1. ordered ZrTa0.5Nb0.5Ni2Ge4 [No. 107]: r2SCAN (remark: doubtful: the cells may be in different spin or electronic states, so their differences needn't come from the stated change) mixing enthalpy with respect to P4mm ZrNbNi2Ge4 and P4mm ZrTaNi2Ge4 5.352 meV/atom